Computed values

G0W0+BSE run on orthorhombic BaTiO3 finished: refractive index at λ = 589 nm from the Bethe–Salpeter equation = 2.415 [lab value: refractive index = 2.395 (orthorhombic, at 589 nm, least principal value)]